{"compound": "LaCuZnP₂", "space_group": "No. 156", "method": "DFT (r2SCAN)", "net magnetic moment μ [μB per atom]": 0.0}
{"compound": "NaFePO₄", "space_group": "No. 14", "method": "r²SCAN+U", "maximum local magnetic moment [μ_B]": 3.35, "μ_0M_s [T]": 0.00, "energy change from FM to the most stable non-FM ordering [meV per magnetic atom]": -4}
{"compound": "TlIn₇S₈", "space_group": "No. 160", "method": "an independent-particle absorption spectrum (r²SCAN+rVV10, shifted to HSE06's gap)", "calculated absorption onset relative to the band gap [eV]": 0.07, "Δn at 589 nm": 0.213, "refractive index at 589 nm": 2.83}
{"compound": "YPaO₄", "space_group": "No. 123", "system": "temperature: 300", "method": "hybrid DFT (HSE06)", "κph at 300 K along the most thermally conductive direction, from the BTE at the HSE06 level [W/m·K]": 11.73, "directionally averaged lattice thermal conductivity κL of the isotopically pure crystal at 300 K from the HSE06 phonon BTE [W/m·K]": 10.93, "HSE06-BTE ratio of four-phonon to total scattering for heat-conducting modes at T = 300 K [%]": 4.0, "phonon MFP at 50% of cumulative κL at 300 K from the HSE06 Boltzmann transport equation [nm]": 10.4, "a-axis lattice thermal conductivity at 300 K (BTE, HSE06) [W/m·K]": 11.73, "HSE06 phonon thermal conductivity in the b direction at 300 K from Boltzmann transport theory [W/m·K]": 11.73}
{"compound": "BeCN2", "space_group": "Pna21", "method": "DFT (r2SCAN)", "net magnetic moment μ [μB per atom]": 0.0}
{"compound": "KBaSnNb₃O₉", "space_group": "No. 156", "method": "DFT (r2SCAN)", "ρ [g cm⁻³]": 5.93, "ΔE vs. competing phases [meV atom⁻¹]": 125, "cohesion energy [eV per atom]": 6.07, "DOS at EF [per eV per atom]": 0.23}
{"compound": "Cs₄B₆Bi₅Sb₆", "space_group": "No. 196", "method": "hybrid DFT (HSE06)", "calculated lowest direct bandgap [eV]": 0.82, "ρ [g cm⁻³]": 5.03, "ΔE vs. competing phases [meV atom⁻¹]": 30}
{"compound": "Cu₆WO₁₂", "space_group": "No. 148", "method": "hybrid DFT (HSE06)", "calculated band gap Eg [eV]": 1.1}
{"compound": "V₂F₅", "space_group": "No. 15", "method": "DFT (r2SCAN)", "formation energy per atom [eV per atom]": -3.1}
{"compound": "Be2GeS4", "space_group": "Pmn21", "method": "DFT (r2SCAN)", "net magnetic moment μ [μB per atom]": 0.0}
{"compound": "Ba₂SrO₃", "space_group": "No. 71", "method": "DFT (r2SCAN)", "net magnetic moment μ [μB per atom]": 0.0}
{"compound": "ordered Ge₀.₂Si₀.₈C", "space_group": "No. 119", "method": "hybrid DFT (HSE06)", "calculated band gap Eg [eV]": 2.2}
{"compound": "SbAsSe₂S", "space_group": "No. 14", "method": "r²SCAN+rVV10", "net magnetic moment μ [μB per atom]": 0.0}
{"compound": "BaLa3SbSi3O13", "space_group": "P21", "system": "(010) surface", "method": "DFT (r2SCAN)", "remark": "perhaps lowered by a distortion", "specific surface energy [J/m^2]": 1.1}
{"compound": "Y3MgN", "space_group": "Pm-3m", "system": "(310) surface", "method": "DFT (r2SCAN)", "specific surface energy [J/m^2]": 1.3}
{"compound": "ScZrNb2N4", "space_group": "R-3m", "method": "DFT (r2SCAN)", "rigidity modulus [GPa]": 169, "Young's modulus E [GPa]": 423}
{"compound": "PbHfO₃", "space_group": "No. 148", "system": "gap: G0W0, wavelength: 193, period: 100, width: 30, height: 150", "method": "Meep, on r²SCAN with the gap of G₀W₀@r²SCAN", "ER of the wire-grid polarizer (WGP) at 193 nm [dB]": 38.3, "wire-grid transmittance T at λ = 193 nm [%]": 20}
{"compound": "MoNiB", "space_group": "No. 62", "method": "DFT (r2SCAN)", "volume [Å3/atom]": 10}
{"compound": "ordered Mg₀.₂₅Zn₀.₇₅BeTe₂(110) surface", "space_group": "No. 81", "method": "DFT (r2SCAN)", "specific surface energy [J/m^2]": 0.4}
{"compound": "avicennite (Tl₂O₃)", "system": "no spin", "method": "DFT (r2SCAN)", "calculated band gap Eg [eV]": 0.0, "experimental value": "Tl2O3 (Ia-3): optical gap 1.6 eV"}
{"compound": "CaMn(CO3)2", "space_group": "R-3", "method": "r²SCAN+U", "maximum local magnetic moment [μ_B]": 4.30, "μ_0M_s [T]": 0.00, "energy change from FM to the most stable non-FM ordering [meV per magnetic atom]": -2}
{"compound": "Sr5BiS2F9", "space_group": "P4mm", "method": "hybrid DFT (HSE06)", "calculated band gap Eg [eV]": 1.2}
{"compound": "CaGe(BO₃)₂(10-17) surface", "space_group": "No. 148", "method": "DFT (r2SCAN)", "specific surface energy [J/m^2]": 1.0}
{"compound": "ZrH₃", "space_group": "No. 223", "method": "DFT (r2SCAN)", "formation energy per atom [eV per atom]": -0.4}